Calculated properties

Calculations on HfZrMo4O16 (#5) with HSE03 (remark: doubtful: it includes the strain energy of another functional's geometry) yield an energy of mixing ΔE_mix (reference states: HfMo2O8 and ZrMo2O8, both in space group C2/c) of 0.177 meV atom⁻¹.